## RhCl adsorbed on Si-terminated MnP-type RhSi(011) (axes b < a < c) precovered with 7.6 Cl per nm², 1.58 nm² cell
r2SCAN+rVV10//rev-vdW-DF2 results
remark: the same calculation in rev-vdW-DF2 missed its lab check on clean surfaces; the surface itself rearranges; the layer rearranges into a higher form than its reference, and a lower one may exist; an adsorbed state may be short-lived
ΔΔE_ads vs. clean surface (positive = weaker binding): 0.96 eV

## Co(acac)3 adsorbed on Si-terminated CoSi2(111) precovered with 16.1 Si per nm², 1.49 nm² cell, acac: acetylacetonate
rev-vdW-DF2 results
remark: this method missed its lab check on clean surfaces; it binds differently on the clean surface
ΔΔE_ads vs. clean surface (positive = weaker binding): -0.74 eV

## CH3 adsorbed on Al/Ni-terminated NiAl(110) precovered with 1.2 iPr-dad per nm², 1.64 nm² cell, iPr-dad: 1,4-diisopropyl-1,4-diazabutadiene
r2SCAN+rVV10//rev-vdW-DF2 results
remark: the same calculation in rev-vdW-DF2 missed its lab check on clean surfaces; the clean surface's cell may differ in width
ΔΔE_ads vs. clean surface (positive = weaker binding): 0.02 eV

## Si₂H₆ adsorbed on Si-terminated Mo₃Si(110) precovered with 17.7 F per nm², 1.35 nm² cell
RPBE//rev-vdW-DF2 results
remark: the same calculation in rev-vdW-DF2 missed its lab check on clean surfaces; the surface itself rearranges; it may split as it lands; an adsorbate has partly split; it binds differently on the clean surface
ΔΔE_ads vs. clean surface (positive = weaker binding): 0.95 eV

## BH₃ adsorbed on a (111) iridium surface already carrying 1.9 acetylacetonate groups per square nanometer, 1.61 nm² cell, acac: acetylacetonate
rev-vdW-DF2 results
remark: this method missed its lab check on clean surfaces; the clean surface's cell may differ in width
ΔΔE_ads vs. clean surface (positive = weaker binding): 0.12 eV

## SiH2I2 adsorbed on Si-terminated C54-TiSi2(111) precovered with 15.4 F per nm², 1.36 nm² cell
optB88-vdW//rev-vdW-DF2 results
remark: the same calculation in rev-vdW-DF2 missed its lab check on clean surfaces; the surface itself rearranges; the layer rearranges into a lower form than its reference; a pose with a barely broken bond is lower; an adsorbed state may be short-lived; it may split as it lands; the layer has a lower arrangement that the search missed; may include a further rebuilding of the surface; it binds differently on the clean surface
ΔΔE_ads vs. clean surface (positive = weaker binding): -0.06 eV

## Ir(CH2CHCH2)(CH2CCH2) adsorbed on Si-terminated IrSi(011) (axes b < a < c) precovered with 15.3 Si per nm², 1.57 nm² cell
optB88-vdW//rev-vdW-DF2 results
remark: the same calculation in rev-vdW-DF2 missed its lab check on clean surfaces; the surface itself rearranges; the layer is metastable; it binds differently on the clean surface
ΔΔE_ads vs. clean surface (positive = weaker binding): -0.89 eV

## AlH(CH3) adsorbed on Al-terminated RuAl(100) precovered with 1.9 dmbd per nm², 1.61 nm² cell, dmbd: 2,3-dimethylbutadiene
optB88-vdW//rev-vdW-DF2 results
remark: the same calculation in rev-vdW-DF2 missed its lab check on clean surfaces; the program warned about an electronic state; the clean surface's cell may differ in width
ΔΔE_ads vs. clean surface (positive = weaker binding): -0.26 eV

## AlH3(N(CH3)3) adsorbed on Al-terminated Al3Ti(110) precovered with 15.0 F per nm², 1.4 nm² cell
optB88-vdW//rev-vdW-DF2 results
remark: the same calculation in rev-vdW-DF2 missed its lab check on clean surfaces; the surface itself rearranges; the layer rearranges into a lower form than its reference; an adsorbed state may be short-lived; it may split as it lands; may include a further rebuilding of the surface; it binds differently on the clean surface
ΔΔE_ads vs. clean surface (positive = weaker binding): 0.32 eV

## SiH₂I₂ on CH₃O-covered, Si-terminated NbSi₂(101̄2) (CH₃O coverage 7.8 nm⁻²), 1.53 nm² cell
r2SCAN+rVV10//rev-vdW-DF2 results
remark: the same calculation in rev-vdW-DF2 missed its lab check on clean surfaces; the surface itself rearranges; it may split as it lands; an adsorbate has partly split; an adsorbed state may be short-lived; it binds differently on the clean surface
ΔΔE_ads vs. clean surface (positive = weaker binding): 1.21 eV

## atomic N adsorbed on Ru(0001) precovered with 3.1 Me-amd per nm², 1.59 nm² cell, Me-amd: N,N'-dimethylacetamidinate
optB88-vdW//rev-vdW-DF2 results
remark: the same calculation in rev-vdW-DF2 missed its lab check on clean surfaces; the clean surface's cell may differ in width
ΔΔE_ads vs. clean surface (positive = weaker binding): 0.09 eV

## Al(CH3CH(CH2)CH3)3 adsorbed on Al/Sc-terminated Al3Sc(111) precovered with 3.4 N(CH3)2 per nm², 2.03 nm² cell
RPBE//rev-vdW-DF2 results
remark: the same calculation in rev-vdW-DF2 missed its lab check on clean surfaces; it binds differently on the clean surface
ΔΔE_ads vs. clean surface (positive = weaker binding): 0.10 eV

## MoH2Cp2 adsorbed on Mo(110) precovered with 4.6 NH per nm², 1.75 nm² cell
r2SCAN+rVV10//rev-vdW-DF2 results
remark: the same calculation in rev-vdW-DF2 missed its lab check on clean surfaces; an adsorbate's ring lies on the surface, and has nearly left its metal; an adsorbed state may be short-lived; it may split as it lands
ΔΔE_ads vs. clean surface (positive = weaker binding): 0.72 eV

## SiH₄* on Ni/Si-terminated NiSi(111) with 1.9 EtCp/nm², 1.54 nm² cell
RPBE//rev-vdW-DF2 results
remark: the same calculation in rev-vdW-DF2 missed its lab check on clean surfaces; an adsorbed state may be short-lived; the clean surface's cell may differ in width
ΔΔE_ads vs. clean surface (positive = weaker binding): -0.01 eV

## TaF₅ on CH₃-covered, Si-terminated TaSi₂(101̄2) (CH₃ coverage 6.5 nm⁻²), 1.53 nm² cell
optB88-vdW//rev-vdW-DF2 results
remark: the same calculation in rev-vdW-DF2 missed its lab check on clean surfaces; the surface itself rearranges; it binds differently on the clean surface
ΔΔE_ads vs. clean surface (positive = weaker binding): 0.26 eV

## Al(CH₃)₂Cl adsorbed on Al-terminated θ-CuAl₂(001) precovered with 2.2 dmap per nm², 1.83 nm² cell, dmap: 1-dimethylamino-2-propoxide
optB88-vdW//rev-vdW-DF2 results
remark: the same calculation in rev-vdW-DF2 missed its lab check on clean surfaces; the surface itself rearranges; the clean surface's cell may differ in width; it binds differently on the clean surface
ΔΔE_ads vs. clean surface (positive = weaker binding): -0.10 eV